Computed values

When Sn at the Sb position (10-fold site) in AuKRbSb (space group #38) (substituted fraction x = 1/8) is calculated with HSE12, the theoretical gap between filled and empty levels is 0.715 eV, the net spin moment of the cell is 1 μB and the largest spin moment on one atom is 0.187 μB.

We ran HSE06 hybrid DFT on a neutral P antisite on the Al site (site 1 of 2) in Al4Ga2P3Sb3 (space group #115) (periodic cell with 24 atoms) and found that its theoretical gap between filled and empty levels is 0.000 eV.

When In substituting for Ag in Ag2HgSnSe4 (space group Pmn21) (1 in 8) is calculated with DFT (PBEsol), the theoretical gap between filled and empty levels is 0.000 eV.

We ran HSE06 hybrid DFT on a neutral Pb vacancy (site 3 of 4) in SnPb2S2Se (space group #6) (periodic cell with 24 atoms) and found that its theoretical gap between filled and empty levels is 0.000 eV.

When AsTe (space group #164) is calculated with r2SCAN+D3(BJ), the theoretical gap between filled and empty levels is 0.000 eV.

We ran HLE16 on Cl at the S position in a sheet of strontium dithionate (x_Cl = 25%) and found that its theoretical gap between filled and empty levels is 1.713 eV.

We ran sX-LDA on Fe at the Li position in antifluorite lithia (substituted fraction x = 1/32) and found that its theoretical gap between filled and empty levels is 1.135 eV, its net spin moment of the cell is 3 μB and its largest spin moment on one atom is 2.902 μB.

When Ta3Nb3AsP5 (space group P1) is calculated with r2SCAN meta-GGA, the theoretical gap between filled and empty levels is 0.000 eV.

When LaAs5 (space group P21/m) is calculated with DFT-LDA, the theoretical gap between filled and empty levels is 0.000 eV.

When Ga6NP2As3 (space group #6) is calculated with r2SCAN+rVV10, the theoretical gap between filled and empty levels is 0.000 eV.

We ran SCAN+rVV10 on a neutral Sb vacancy (site 2 of 4) in ordered In0.2Al0.8As0.2Sb0.8 (space group #160) (periodic cell with 70 atoms) (remark: doubtful: the moment doesn't fit the electron count, so bands are partly filled on this k-mesh) and found that its theoretical gap between filled and empty levels is 0.000 eV.

We ran r2SCAN meta-GGA on In substituting for Pb (next to 4 S and 2 Se) in PbSnSSe (space group P2/m) (1 in 8) and found that its theoretical gap between filled and empty levels is 0.000 eV.

When AgCoF4 (space group P2/m) is calculated with HSE06 hybrid DFT, the theoretical gap between filled and empty levels is 1.911 eV and the largest spin moment on one atom is 3.230 μB.

When Pb substituting for Ga (site 2 of 4) in Ga4Al2P3Sb3 (space group P3m1) (1 in 12) is calculated with optB88-vdW, the theoretical gap between filled and empty levels is 0.000 eV.

When W at the Si position in Bi2Si3O9 (space group #176) (substituted fraction x = 1/6) is calculated with DD-RSH-CAM, the theoretical gap between filled and empty levels is 4.025 eV, the net spin moment of the cell is 2 μB and the largest spin moment on one atom is 1.005 μB.

We ran HSE06 hybrid DFT on Ru7SSi8 (space group #1) (pair in the close arrangement) and found that its theoretical gap between filled and empty levels is 0.000 eV.